crystal & symmetry & theory & energy of formation [eV per atom] \\
\hline
titanium vanadium carbide Ti$_{2}$VC$_{3}$ & P$\bar{3}$m1 & RPA@r²SCAN & -0.8 \\
Ti$_{2}$HfSSe$_{5}$ & P3m1 & rVV10 & -1.2 \\
ordered Hf$_{0.5}$Zr$_{0.5}$Ni & Amm2 & DFT (PBEsol) & -0.5 \\
ScInSnAl & Pmmm & DFT (r2SCAN) & -0.3 \\